Simulation summary

| Compound | Symmetry | Case | Functional | Remark | Result |
|---|---|---|---|---|---|
| ZrPd6Bi | P4/mmm | Pb substituting for Bi, 1 in 4 | HSE06 | - | density of states within about 0.4 eV of the Fermi level 0.284 states/eV per atom |
| Li3AcBi2 | P-3m1 | (11-20) surface, 7.1 Å film | PBEsol | - | electron affinity 3.57 eV |
| Ca3NiMnO6 | #167 | - | HSE06 | not the ground state | magnetic moment 0.45 μB per atom |
| CuInSTe | #9 | (010) surface plane, film 12.4 angstroms in thickness | HSE06 | - | electron affinity 3.93 eV |
| VRuNiGa | #119 | - | PBEsol | - | bulk modulus 231 GPa |
| Sn2SSe3 | #31 | 2D form, 1-layer slab | r²SCAN+D3(BJ) | doubtful | ionization energy 6.34 eV |
| 2H-CuAlO2 | P63/mmc | Br substituting for O, 1 in 16 | HSE06 | doubtful: the moment doesn't fit the electron count, so bands are partly filled on this k-mesh | calculated widest gap near the Fermi level 1.904 eV; calculated gap between filled and empty levels 0.000 eV; net spin moment of the cell 0.505 μB; largest spin moment on one atom 0.130 μB |
| K6Fe2O5 | Cm | - | HSE06 | - | calculated widest gap near the Fermi level 2.661 eV; calculated gap between filled and empty levels 2.661 eV; largest spin moment on one atom 3.410 μB |